{"compound": "α-gallium(III) nitride", "system": "Ni at an interstitial site, charge +2, spin 1, about C3v symmetry, nucleus: Ga with 4 N at 1.94 to 1.99 Å, 3.79 Å from the atom with the most spin, mean of 3 alike", "method": "HSE06", "remark": "the isotropic part lacks core polarization", "Fermi contact term for ⁶⁹Ga [MHz]": -0.48, "⁶⁹Ga anisotropic hyperfine parameter b (A∥ = a + 2b) [MHz]": 0.69}
{"compound": "monoclinic gallium(III) oxide", "system": "Mg on the Ga site, charge +1, spin 1, on the Ga site with 6 O at a mean 2.00 Å, about C1 symmetry, nucleus: Ga with 4 O at 1.81 to 1.92 Å, 1.92 Å from the atom with the most spin", "method": "HSE06", "remark": "the isotropic part lacks core polarization", "Fermi contact term for ⁶⁹Ga [MHz]": -39.2, "⁶⁹Ga anisotropic hyperfine parameter b (A∥ = a + 2b) [MHz]": 1.05}